Simulation summary

clean (110) surface of tungsten, reaction [C4H10O3Si]H* + MoCl5 → [C4H10O3Si]MoCl4* + HCl at a full inhibitor layer of butyltrihydroxysilane (bound by Si(nBu)(OH)3 → SiC4H11O3* + ½ H2; 5.4 per nm²), less one molecule per cell,, 1.48 nm² surface unit cell, gas-phase pressure of 10 Pa; transition-state theory on rev-vdW-DF2//r2SCAN+rVV10 (remark: not checked against measurements; an unconfirmed saddle; each molecule is taken to wait as the bound ion; the reference layer relaxed to a lower form; with estimated vibrations); log10 of the reactive uptake coefficient at 400 °C -0.4